Computed values

## TiP3O9 (Cc)
r²SCAN+U results
elastic constant C46: 2.8 GPa

## CaCoRhSi2 (I-4m2)
r²SCAN results
elastic constant C11: 246 GPa
elastic constant C12: 95.7 GPa
elastic constant C13: 69.9 GPa
elastic constant C33: 186 GPa
elastic constant C44: 85.1 GPa
elastic constant C66: 114 GPa

## Mg5Zn6 (Cmmm)
r²SCAN results
elastic constant C44: 21.4 GPa
elastic constant C55: 30.5 GPa
elastic constant C66: 55.9 GPa

## KGdPdO3 (C2/m)
r²SCAN results
elastic constant C11: 232 GPa
elastic constant C12: 71.6 GPa
elastic constant C13: 40.7 GPa
elastic constant C22: 280 GPa
elastic constant C23: 35.4 GPa
elastic constant C33: 88.4 GPa

## C6H11Cd2Cl5N2O3 (P-1)
r²SCAN+rVV10 results
elastic constant C45: -0.7 GPa
elastic constant C46: -0.4 GPa
elastic constant C56: 0.9 GPa

## MnTiV4O12 (C2)
r²SCAN+U results
elastic constant C44: 40.8 GPa
elastic constant C55: 30.3 GPa
elastic constant C66: 48.9 GPa
elastic constant C15: -2.7 GPa
elastic constant C25: -18.3 GPa
elastic constant C35: -15.1 GPa

## CrSn2V3(PO4)6 (P1)
r²SCAN+U results
elastic constant C45: -1.4 GPa
elastic constant C46: 2.2 GPa
elastic constant C56: -7.7 GPa

## Sb2Se (P-3m1)
r²SCAN+rVV10 results
elastic constant C11: 92.7 GPa
elastic constant C12: 29.9 GPa
elastic constant C13: 25.5 GPa
elastic constant C33: 32.0 GPa
elastic constant C44: 28.6 GPa
elastic constant C14: -15.5 GPa

## C4H12AlN (P21/c)
r²SCAN+rVV10 results
elastic constant C11: 17.6 GPa
elastic constant C12: 5.8 GPa
elastic constant C13: 4.3 GPa
elastic constant C22: 16.0 GPa
elastic constant C23: 4.2 GPa
elastic constant C33: 16.4 GPa

## Cd(C4H3N2Cl)2(SCN)2 (P-1)
r²SCAN+rVV10 results
elastic constant C44: 10.5 GPa
elastic constant C55: 10.6 GPa
elastic constant C66: 7.2 GPa
elastic constant C14: 1.4 GPa
elastic constant C15: 6.7 GPa
elastic constant C16: -0.3 GPa

## CoMn4O8 (C2/m)
r²SCAN+U results
elastic constant C46: -4.3 GPa

## ZrMnSi2 (Pbam)
r²SCAN results
elastic constant C44: 101 GPa
elastic constant C55: 117 GPa
elastic constant C66: 102 GPa

## Bi2Ge3O9 (P63/m)
r²SCAN results
elastic constant C11: 110 GPa
elastic constant C12: 16.5 GPa
elastic constant C13: 30.6 GPa
elastic constant C33: 77.4 GPa
elastic constant C44: 30.2 GPa

## Tb2CoGe2 (C2/m)
r²SCAN results
elastic constant C44: 67.6 GPa
elastic constant C55: 50.9 GPa
elastic constant C66: 59.5 GPa
elastic constant C15: -10.9 GPa
elastic constant C25: 9.9 GPa
elastic constant C35: 5.6 GPa

## LaZn2As2 (P-3m1)
r²SCAN results
elastic constant C11: 112 GPa
elastic constant C12: 43.2 GPa
elastic constant C13: 59.8 GPa
elastic constant C33: 119 GPa
elastic constant C44: 39.9 GPa
elastic constant C14: 14.9 GPa

## La2IrSi2 (C2/m)
r²SCAN results
elastic constant C11: 119 GPa
elastic constant C12: 65.6 GPa
elastic constant C13: 60.4 GPa
elastic constant C22: 133 GPa
elastic constant C23: 72.1 GPa
elastic constant C33: 132 GPa

## CrTiF6 (P-1)
r²SCAN+U results
elastic constant C44: 60.4 GPa
elastic constant C55: 61.1 GPa
elastic constant C66: 42.8 GPa
elastic constant C14: 24.9 GPa
elastic constant C15: 6.3 GPa
elastic constant C16: -1.6 GPa

## Fe5Si3O12 (Cc)
r²SCAN+U results
elastic constant C11: 265 GPa
elastic constant C12: 113 GPa
elastic constant C13: 112 GPa
elastic constant C22: 251 GPa
elastic constant C23: 128 GPa
elastic constant C33: 250 GPa

## PrCoC2 (Cc)
r²SCAN results
elastic constant C44: 71.5 GPa
elastic constant C55: 69.9 GPa
elastic constant C66: 91.3 GPa
elastic constant C15: 0.4 GPa
elastic constant C25: 2.1 GPa
elastic constant C35: 0.9 GPa

## Sr3YZn4 (P4/mmm)
r²SCAN results
elastic constant C11: 58.3 GPa
elastic constant C12: 24.0 GPa
elastic constant C13: 20.4 GPa
elastic constant C33: 63.6 GPa
elastic constant C44: 24.2 GPa
elastic constant C66: 29.4 GPa

## YN (P63/mmc)
r²SCAN results
elastic constant C11: 184 GPa
elastic constant C12: 141 GPa
elastic constant C13: 74.2 GPa
elastic constant C33: 292 GPa
elastic constant C44: 103 GPa

## HfTaNb6 (Amm2)
r²SCAN results
elastic constant C44: 36.8 GPa
elastic constant C55: 50.8 GPa
elastic constant C66: 20.9 GPa

## BaPt3Cu2 (P6/mmm)
r²SCAN results
elastic constant C11: 220 GPa
elastic constant C12: 97.7 GPa
elastic constant C13: 95.1 GPa
elastic constant C33: 241 GPa
elastic constant C44: 58.7 GPa

## LaYGa3 (Cmcm)
r²SCAN results
elastic constant C44: 57.5 GPa
elastic constant C55: 61.7 GPa
elastic constant C66: 48.2 GPa